Simulation summary

HSE06 run on scandium(III) telluride(0 1 0) (space group Immm, No. 71), 8.7 Å film finished: IP = 5.50 eV
rev-vdW-DF2 run on Sr2HfS4 (space group Pbam), (100) surface, 18.2 Å film finished: IP = 5.39 eV